DFT results

compound  space group  functional  ρ [g/cm3]  average nearest-neighbor distance [Å]  length of lattice vector a [Å]  lattice parameter b [Å]  c [Å]  mean Mo-site bond distance (CN = 8) [Å]
Ta2MoW3  Cmmm  r²SCAN  17.00  2.747  3.191  4.561  13.55  2.747